Computed values

With optPBE-vdW, we obtain for neutral V_N in LaHfNO₂ in #24 (30-atom cell) a net spin moment of the cell of 0.957 μB and a largest spin moment on one atom of 0.162 μB.

Calculations on N_O (2-fold site) in BaFe₂B₂O₇ in #155 (1 in 28) with r²SCAN+rVV10 (remark: not the ground state) yield a net spin moment of the cell of 39 μB and a largest spin moment on one atom of 3.845 μB.

With r²SCAN, we obtain for a neutral Cr-on-Mn antisite in Mn2Cr3GaS8 in R-3m (28-atom cell) a net spin moment of the cell of 1 μB and a largest spin moment on one atom of 4.191 μB.

Calculations on Pb_In (site 2 of 5) in In₅GaSe₆ in #156 (1 in 20) with HSE06+D3(BJ) (remark: doubtful) yield a net spin moment of the cell of 0.500 μB and a largest spin moment on one atom of 0.092 μB.

Calculations on W_Hf in t-hafnium oxide (1 in 16) with PBEsol yield a net spin moment of the cell of 2 μB.

Calculations on Sn_P (site 1 of 2) in zinc diphosphide (ZnP₂) in #33 (1 in 16) with r²SCAN (remark: doubtful) yield a net spin moment of the cell of 0.111 μB and a largest spin moment on one atom of 0.018 μB.

Calculations on a neutral Se vacancy in Sr3SSe2 in Immm (30-atom cell) with r²SCAN yield a net spin moment of the cell of 0.002 μB and a largest spin moment on one atom of 0.000 μB.

Calculations on Ni_Si in magnesium orthosilicate (Mg₂SiO₄) in #164 (1 in 6) with r²SCAN yield a net spin moment of the cell of 4 μB and a largest spin moment on one atom of 2.017 μB.

With HSE06, we obtain for Os_Ru (site 2 of 2) in Mg₃RuO₆ in #148 (1 in 4) a net spin moment of the cell of 8 μB and a largest spin moment on one atom of 2.201 μB.

Calculations on In_Ta in Ba₂LaTaO₆ in #12 (1 in 4) with BLYP yield a net spin moment of the cell of 1.983 μB and a largest spin moment on one atom of 0.204 μB.

With HSE06, we obtain for Cl substituting for O (site 4 of 5) in NaNb3O8 in Pmmn (1 in 32) (remark: doubtful) a net spin moment of the cell of 0.500 μB and a largest spin moment on one atom of 0.056 μB.

Calculations on Sr_Lu in M-fergusonite lutetium niobate (1 in 4) with PBEsol (remark: doubtful: the moment doesn't fit the electron count, so bands are partly filled on this k-mesh) yield a net spin moment of the cell of 0.798 μB and a largest spin moment on one atom of 0.073 μB.

Calculations on a neutral Se vacancy in NiSe2V2O10 in P-1 (30-atom cell) with OFR2 yield a net spin moment of the cell of 2 μB and a largest spin moment on one atom of 0.974 μB.

With AM05, we obtain for N_O (site 4 of 4) in SrGa₂B₂O₇ in #63 (7.14% N) a net spin moment of the cell of 1 μB and a largest spin moment on one atom of 0.395 μB.

Calculations on Rh substituting for Ge in chalcopyrite ZnGeP2 in I-42d (1 in 10) with r²SCAN+rVV10 yield a net spin moment of the cell of 0.935 μB and a largest spin moment on one atom of 0.314 μB.

With r²SCAN, we obtain for Se_Cl in SrH₄O₂Cl₂ in #15 (1 in 8) a net spin moment of the cell of 1 μB and a largest spin moment on one atom of 0.448 μB.